DFT results

rev-vdW-DF2 predicts that Si substituted for one Ta atom 3.3 Å beneath the N-terminated (10-11) surface of ε-TaN has a distance from Si to the nearest Ta of 2.52 Å.